First-principles data

crystal; symmetry; theory; result
Al3Ca3Si5Sr; P-6m2, #187; r²SCAN; "density 2.65 g/cm³; energy relative to competing phases 51 meV/atom; crystal binding energy relative to isolated atoms 3.93 eV atom⁻¹; N(EF) 0.34 per eV per atom"
Li3O12W2Y3; Ia-3d, #230; r²SCAN; "density 6.21 g/cm³; energy relative to competing phases 10 meV/atom; crystal binding energy relative to isolated atoms 6.36 eV atom⁻¹"
Cu3InZn3; I4mm, #107; r²SCAN; "density 8.47 g/cm³; energy relative to competing phases 83 meV/atom; N(EF) 0.18 per eV per atom"
magnesium germanium diarsenide; Pna21, #33; r²SCAN; "density 4.14 g/cm³; energy relative to competing phases 12 meV/atom; crystal binding energy relative to isolated atoms 3.19 eV atom⁻¹"
FeNi6Zn; Fm-3m, #225; r²SCAN; "density 9.02 g/cm³; energy relative to competing phases 14 meV/atom; crystal binding energy relative to isolated atoms 4.36 eV atom⁻¹; N(EF) 0.49 per eV per atom"
GeNiZn; F-43m, #216; r²SCAN; "density 7.47 g/cm³; energy relative to competing phases 49 meV/atom; crystal binding energy relative to isolated atoms 3.50 eV atom⁻¹; N(EF) 0.42 per eV per atom"
B2O4V; C2/c, #15; r2SCAN+U; "density 4.04 g/cm³; energy relative to competing phases -21 meV/atom"
CsInTe2; I-42d; r2SCAN+rVV10; "density 4.92 g/cm³; energy relative to competing phases 56 meV/atom; crystal binding energy relative to isolated atoms 2.97 eV atom⁻¹"